Calculated properties

Compound & Symmetry & Case & Theory & Remark & Result \\
\hline
MoCl5 on unpassivated, bare Rh(111) & - & associative (non-dissociative) adsorption at 1.01 nm⁻² & rev-vdW-DF2 & the clean slab may have lower forms & shortest bond from adsorbate Mo to surface Rh 2.42 Å \\
cluster of 3 Sb atoms on the bare AlN(10-10) surface & - & lowest-lying isomer found, unreacted with the support & r2SCAN+rVV10 & this method missed its lab check & Eb/n relative to isolated adatoms (positive = attractive) 0.70 eV; binding energy of one atom to the rest of the adsorbed cluster, relative to an isolated adatom (positive if bound) 0.68 eV; binding energy per atom relative to free atoms (positive = bound) 3.01 eV \\
beta-Ga2O3 & - & Ni atom occupying a Ga lattice site, most favourable atomic arrangement for each defect charge & DFT (r2SCAN) & the supercell may bias an open shell's anisotropy; not checked against measurements & minimum eigenvalue of the elastic dipole tensor P(q = -1), electron chemical potential at the VBM (positive for a defect that expands the host) 2.3 eV; intermediate principal double-force moment of the defect (elastic dipole, positive = expansive), charge -1, Fermi level at the top of the valence band 2.8 eV; largest principal elastic dipole component, q = -1, Fermi level referenced to and set at the VBM (positive sign for lattice dilation) 2.9 eV \\
amorphous In-Zn oxide (In:Zn = 1:3) & - & O atom (bonded to 1 In and 2 Zn; 3.11 Å from the defect) at an O vacancy (charge +2; the missing O was bonded to 1 In and 3 Zn; nearest metals Zn at 2.0 Å, Zn at 2.3 Å, In at 2.6 Å, Zn at 2.7 Å and Zn at 3.3 Å) & DFT (r2SCAN) & such values missed their lab check; a learned potential made the glass; the sign means little, as η is near 1 & ¹⁷O quadrupole coupling C_Q (eQV_zz/h) 2.89 MHz; asymmetry parameter of the nuclear quadrupole interaction 0.99 \\
aminated (001) monoclinic HfO2 covered by 3.8 bridging NH2 and 3.8 bridging OH per square nanometre & - & etch step *Hf + *NH2 + HCl(g) → *Hf-Cl + NH3(g) (HCl turning NH2 into NH3), simulation cell with a 1.06 nm² cross-section parallel to the surface & HSE06-D3(BJ)//r2SCAN+rVV10 & not checked against measurements; a better way to the gas may need less; no saddle was found; the barrier from the intact adsorbed state is unknown; the surface is metastable, as it has a lower form & overall barrier including desorption (largest rise from any state to a later one) 1.18 eV \\
clean Mo(110) surface & - & surface Mo atom (bonded to 10 Mo, and to W of the adsorbate; level with the adsorbate-free surface's top heavy atom; one of 2 alike) beside the adsorbed product of the step WF4* → WF3* + F* (earlier: WF6 dissociates at its bond to F, then the fragment gives F to the face), adsorption density 0.89 nm⁻² & r2SCAN on r2SCAN+rVV10 geometries & the product may have lower forms & atoms-in-molecules (AIM) charge on Mo in the ground state 0.01 e; final-state partial charge on Mo from Bader analysis, including the charge of the core hole -0.48 e \\
rutile GeO2 & - & As atom occupying a Ge lattice site, defects of charge +1 at 1 × 10²⁰ cm⁻³, no scattering by free electrons or holes & PBEsol (partly with r2SCAN force constants) + T-matrix and Boltzmann transport & the same calculation in r2SCAN missed its lab check on dopants that give free carriers; the defect's scattering is probably a little low; the change in the bonds probably reaches beyond the atoms calculated & average phonon-defect scattering rate at 1.5 THz due to force-constant changes only 0.044 ns⁻¹; average phonon-defect scattering rate at 2 THz due to force-constant changes only 0.15 ns⁻¹; average phonon-defect scattering rate at 3 THz due to force-constant changes only 0.96 ns⁻¹; average phonon-defect scattering rate at 4 THz due to force-constant changes only 4.7 ns⁻¹; average phonon-defect scattering rate at 6 THz due to force-constant changes only 20 ns⁻¹; average phonon-defect scattering rate at 8 THz due to force-constant changes only 18 ns⁻¹ \\
amorphous In-Ga mixed oxide with a molar In-to-Ga ratio of 1:1 & - & O atom (bonded to 1 In and 2 Ga; 3.90 Å from the defect) at interstitial H (charge +1; as a hydroxyl; nearest metals Ga at 2.4 Å, In at 2.6 Å, In at 2.6 Å, In at 2.9 Å and In at 3.2 Å) & DFT (r2SCAN) & not checked against measurements; a learned potential made the glass; without the cell's charged background, about 0.2 eV higher per unit of positive charge; with the core hole its sign may differ & initial-state O 1s binding energy relative to the average for oxygen in the defect-free film 0.43 eV; initial-state ΔBE(O 1s) vs. the same atom without the defect 0.01 eV \\
c-Si & - & divacancy, spin state with total moment 1 μB for defect charge -1 and 0 μB for defect charge -2 & DFT (r2SCAN) & the spin is unsure; may be a broken-symmetry spin state; such values missed their lab check & lattice relaxation energy in charge state -1, starting from the relaxed structure of charge state -2 0.11 eV; Huang-Rhys parameter for charge state -1, from the relaxed geometry of charge state -2 9.2; effective harmonic phonon energy of the q = -1 potential energy curve in the -1/-2 configuration coordinate diagram 11 meV; lattice relaxation energy in charge state -2, starting from the relaxed structure of charge state -1 0.13 eV; Huang-Rhys parameter for charge state -2, from the relaxed geometry of charge state -1 9.6; effective harmonic phonon energy of the q = -2 potential energy curve in the -1/-2 configuration coordinate diagram 14 meV \\
appearance of Cl⁺ from gaseous ZrCl(OH) under electron impact (co-products: Zr(OH) + 2 e⁻) & - & - & r2SCAN-D4//ωB97X-D3(BJ) & not checked against measurements; a ground state's spin is unsure & Eth (thermochemical, 0 K) 18.44 eV \\
ZnCl2* on Cu(111) & - & - & detailed balance with unit sticking on rev-vdW-DF2 & this method missed its lab check on binding energies; some starts fell apart, so it may be short-lived & log10(kd/s⁻¹) for desorption at 200 °C 2.3; log10(kd/s⁻¹) for desorption at 300 °C 4.5; log10(kd/s⁻¹) for desorption at 400 °C 6.0 \\
isolated neutral H–Rb atom pair & - & lowest state found, E(AB) − E(A) − E(B) & scalar-relativistic CCSD(T) & not checked against measurements & E_int at R = 0.6 Å 62.74 eV; E_int at R = 0.8 Å 25.82 eV; E_int at R = 0.9 Å 17.44 eV; E_int at R = 1 Å 12.11 eV; E_int at R = 1.1 Å 8.393 eV; E_int at R = 1.2 Å 5.772 eV \\
amorphous In-Ga-Zn-O (In:Ga:Zn = 1:1:2) & - & In atom (bonded to 6 O at 2.08 to 2.27 Å), defect-free, melt-quenched sample 1 & HSE06 on r2SCAN geometries & such values missed their lab check, which had only other elements; a learned potential made the glass & QCC C_Q for In-115 -190 MHz \\
gas-phase dissociation SnMe(OMe)⁺ → Sn(OMe)⁺ + CH3 & - & - & ωB97M-V//ωB97X-D3(BJ) & not checked against measurements & dissociation energy D_0 0.81 eV \\
bare Cu(111) versus amorphous HfO2 with 6.7 OH per nm² & - & initial uptake of HfCl4 after the inhibitor pyrrole (100 Pa; a layer with a one-molecule gap in each cell wherever it stays), precursor at 10 Pa & transition-state theory on r2SCAN+rVV10 (no better than guessing on published processes) & this method missed its lab check on sticking probabilities; first steps on ideal surfaces, not a film's selectivity; one patch of a glass that a learned potential made; this approach missed its lab check on selectivity; uptake on Cu(111) is rough; uptake on HfO2 is rough & log10 of the uptake rate ratio of Cu(111) to HfO2 at 150 °C 0.0 \\
β-Si3N4(0001) with 6.0 × 10¹⁴ Cl/cm² and 6.0 × 10¹⁴ NH/cm² & - & etch step (*N)2(*NH)SiCl + HF(g) + HF(g) → (*N)2(*NH)SiF + HCl(g) + HF(g) (HF replacing Cl, with a second HF as the proton's relay), computational cell spanning 1.50 nm² in the surface plane & rev-vdW-DF2//r2SCAN+rVV10 & r2SCAN+rVV10 missed its lab check on barriers & activation barrier relative to the adsorbed reactants 1.50 eV; transition-state energy relative to the separated reactants 0.98 eV; activation energy of the reverse reaction starting from the adsorbed products 1.97 eV \\
otherwise H-terminated Si0.25Ge0.75(001)-(2×1) & - & band of the symmetric Ge-H stretch of GeH3 bonded to Si (2 modes per cell) at the reacting site after the step Ge2H6(g) → GeH3* + GeH3* (at the two atoms of one dimer (bare Si and bare Si)), cell covering 2.5 square nanometres & DFT (PBEsol) & not checked against measurements; the product may have lower forms & IR intensity per cell with the field normal to the surface 45 km/mol \\
wurtzite GaN & P6_3mc, No. 186 & gallium–nitrogen divacancy, charge 0, atom: N with 3 Ga at 1.85 to 1.86 Å, 2.1 Å from the defect & DFT (r2SCAN) & - & QTAIM atomic charge of N in the ground state -1.57 e; Bader charge difference Δq of N (defective minus pristine crystal) 0.04 e \\
zero-bias MIM junction of FE Hf0.5Zr0.5O2(001) (Pca2_1) with W(110) on both sides & - & 8 cation planes thick, ordered alloy, bcc W strained to fit the film, abrupt single-domain model, polarization counted from cubic fluorite, with 1 O removed for each outermost cation at its top interface, polarized toward the top interface, planes counted from the interface that the polarization points away from & r2SCAN+rVV10 & not checked against measurements & DOS at the Fermi level in cation layer 1 0.13 per eV per cation; DOS at the Fermi level in cation layer 2 0.0090 per eV per cation; DOS at the Fermi level in cation layer 3 0.00057 per eV per cation; DOS at the Fermi level in cation layer 4 0.00010 per eV per cation; DOS at the Fermi level in cation layer 5 0.00056 per eV per cation; DOS at the Fermi level in cation layer 6 0.0070 per eV per cation \\
amorphous In-Ga-Zn-O (In:Ga:Zn = 2:1:2) & - & O vacancy holding one H (charge 0; as H on metal; the missing O was bonded to 2 In and 1 Ga; nearest metals Ga at 1.6 Å, In at 1.8 Å, In at 3.2 Å, Ga at 3.2 Å and Zn at 3.5 Å) & HSE06 on r2SCAN geometries & not checked against measurements; a learned potential made the glass; this form is never the stable one in HSE06 & standard deviation of the full EPR spectrum due to In, Ga and H hyperfine splittings 578.6 mT; square root of the second central moment of the full EPR spectrum due to In, Ga and H hyperfine interactions without the nucleus contributing most 8.0 mT; unpaired-spin participation ratio relative to the cell size (about 160 atoms) 0.030 \\
the gas-phase reaction SiEt4 + H2S → SiEt3(SH) + C2H6 & - & - & ωB97M-V//PBE0-D3(BJ) & not checked against measurements & enthalpy of reaction at 298 K -69.6 kJ/mol; ΔG_rxn at 298 K and 1 bar -73 kJ/mol; ΔG_rxn at 500 K and 1 bar -76 kJ/mol; ΔG_rxn at 700 K and 1 bar -79 kJ/mol \\
Si(nPr)(OMe)3 adsorbed on Si0.5Ge0.5(100)-(2×1), with one H on each dimer atom & - & coverage 0.41 per nm², intact & ωB97M-V//r2SCAN+rVV10 & not checked against measurements; one random arrangement of the alloy & adsorption energy E_ads (negative = exothermic) -0.60 eV \\
C & Fd-3m & B on C's site at the Lomer edge dislocation, Burgers vector 1/2⟨110⟩, line along ⟨110⟩, glide plane (001), core structure: 5/7 ring, one defect per 10.1 Å of line & DFT (r2SCAN) & the crystal between the cell's cores is strongly sheared & shortest interatomic distance from B in the bulk crystal (charge state -1) 1.58 Å; Löwdin partial charge of B in the bulk for the -1 charge state -0.03 e \\
the reaction cyclo[C(CHCH)CHCHCHCHCH]* + O* → cyclo[C(CHCH)CCHCHCHCH]* + OH* on Ru(10-15) & - & - & harmonic transition-state theory on r2SCAN+rVV10//rev-vdW-DF2 & the same calculation in rev-vdW-DF2 missed its lab check on barriers & log10 of the forward rate coefficient in s⁻¹ per surface site at 200 °C, for unit coverages of the reactants -3.0; log10 of the forward rate coefficient in s⁻¹ per surface site at 300 °C, for unit coverages of the reactants -0.1; log10 of the forward rate coefficient in s⁻¹ per surface site at 400 °C, for unit coverages of the reactants 1.9; 300 °C reverse rate constant per site at unit coverages, log10(k/s⁻¹) 0.8 \\
wurtzite ZnO & P6_3mc, No. 186 & N atom occupying an O lattice site, spin state with total moment 2 μB for defect charge +1 and 1 μB for defect charge 0 & HSE06 + one-dimensional multiphonon theory & one charge is never the lowest (negative U); from an extrapolated curve; other routes probably dominate; depends on where the coupling is taken; such values missed their lab check badly, and real capture can be far faster & electron-capture cross section of the +1 charge state at 300 K, direct multiphonon process 4.2e-20 cm²; electron-capture cross section of the +1 charge state at 150 K, direct multiphonon process 8.7e-22 cm²; electron-capture cross section of the +1 charge state at 450 K, direct multiphonon process 5.5e-19 cm²; nonradiative electron capture coefficient at 300 K, direct multiphonon emission, for a center initially in charge state +1 9.8e-13 cm³/s; local Arrhenius activation energy of the electron-capture cross-section σn at about 300 K, trap charge +1 before capture 0.17 eV \\
orthorhombic Pca21 ZrO2 in which Ce occupies 12.5% of the cation sites as a cluster of neighbouring dopants & - & zero stress, Zr28Ce4O64 supercell, lowest-energy unconstrained polarization switching path found for 32 formula units & DFT (r2SCAN) & not checked against measurements & energy barrier for polarization reversal 21.2 meV per formula unit \\
PH3 adsorbed on Al/Rh-terminated RhAl(110) & - & - & rev-vdW-DF2 & this method missed its lab check & E_ads (negative if bound) -1.59 eV \\
amorphous InGaZnO4 & - & Ga atom (bonded to 4 O at 1.83 to 1.93 Å), defect-free, quenched sample 7 & LAK on r2SCAN geometries & such values missed their lab check; a learned potential made the glass; the sign means little, as η is near 1 & ⁷¹Ga quadrupolar coupling constant C_Q 21.7 MHz \\
body-centered cubic Nb & - & Re-vacancy complex, minimum-energy geometry along the jump path & DFT (r2SCAN) & the same calculation in PBEsol missed its lab check & P_min, lowest principal value of the elastic dipole tensor Pij (P > 0 for expansion) -12.8 eV; middle principal value of the elastic dipole tensor Pij (positive = expands the crystal) -12.8 eV; elastic dipole tensor, max. principal value (> 0 for expansion) -12.6 eV \\
pyrrole adsorbed on amorphous SiO2 with 4.1 OH per nm² & - & associative (non-dissociative) adsorption at 0.69 nm⁻² & ωB97M-V//r2SCAN+rVV10 & the same calculation in r2SCAN+rVV10 missed its lab check; one small patch, and a learned potential made the glass; the surface is metastable, as it has a lower form & adsorption energy E_ads (negative = exothermic) -0.76 eV \\
amorphous Y2Si2O7 & - & reaction Y-O + H2O → Y-OH + H-O of one molecule with one Y-O bond, at one 2.37 Å bond picked as typical, with the attacked Y bonded to 7 O, and the leaving O to 1 Si and 2 Y at angles of 87° and 129° to the bond, at the transition state & r2SCAN+rVV10 & a learned potential made the glass; other bonds change too; the attacked bond doesn't fully break & atoms-in-molecules (AIM) charge on the Y undergoing attack 2.29 e; leaving O Bader charge -1.52 e; net atomic charge of the molecule's O from Bader analysis -1.36 e; atoms-in-molecules (AIM) net charge of the transferred hydrogen 0.63 e \\
reaction Ru(C6H6)(chd)* → Ru(C6H6)* + chd* on Al-terminated RuAl(100) & - & chd: 1,3-cyclohexadiene & RPBE//rev-vdW-DF2 & a lower path, on which other bonds change too, may exist; a much lower path may exist; no saddle, and the path may rise further; the reactant is unbound in this method, so this means little & barrier along the proposed path, relative to the adsorbed reactant 3.78 eV \\